Crystal	Symmetry	Functional	Volume per atom [A^3/atom]
Co1 Y1	R-3m, No. 166	DFT-r2SCAN	22.9